First-principles data

| Compound | Case | Theory | Minimum O-Cu distance between adsorbate O and surface Cu [Å] |
|---|---|---|---|
| Cu(100) with adsorbed H$_{2}$O and no other surface species or termination layer | associative (non-dissociative) adsorption at 0.99 nm⁻² | rev-vdW-DF2 | 2.23 |